cubic perovskite NbSrO3 in Pm-3m, temperature: 1600
functional: PET-MAD corrected by r2SCAN
maximum minus minimum axial CTE (300–1600 K, MD with a DFT-corrected MLIP): 0.0 ppm/K

triclinic W7Se2S28 in P1
functional: HSE06+D3
calculated band gap: 2.34 eV

tetragonal AlFe2W8 in I4/mmm, element: Al
functional: DFT-r2SCAN
surface energy for the energetically favored orientation and termination: 1.58 J/m²
work function of the most stable termination of the lowest-energy surface: 3.73 eV
exposed Al fraction on the most stable surface (top view): 80 %

orthorhombic Ga2PtPr in Cmcm
functional: DFT-r2SCAN
V/N: 20.0 Å^3/atom